Simulation summary

Ca5Ir2Zn5 in C2/m, No. 12 / r2SCAN / permittivity at 633 nm (ε1) -4.0 / permittivity at 633 nm (ε2) 11
C8H11N3O4Zn in P-1 / r2SCAN+rVV10 shifted to the HSE06 gap / refractive index at 589 nm (at 28° from b) 1.53 / refractive index at 589 nm (at 49° from a) 1.78 / refractive index at 589 nm (at 33° from c) 1.81
BaPd in P63/mmc, No. 194 / r2SCAN / unscreened plasma energy of free electrons 2.03 eV / least unscreened plasma energy over polarisations 1.95 eV / lowest plasmon 8.23 eV / sunlight absorbed by an opaque piece 56 % / daylight through a 10 nm film 45 % / width of hyperbolic range 0.00 eV
silver chromium diselenide (AgCrSe2) in R3m, No. 160 / r2SCAN / mean Bader charge (Ag) 0.36 e / mean Bader charge (Cr) 1.26 e / mean Bader charge (Se) -0.81 e